BaAl2Ge2 (I4/mmm) was studied in r2SCAN meta-GGA, where its E_form equals -0.48 eV per atom.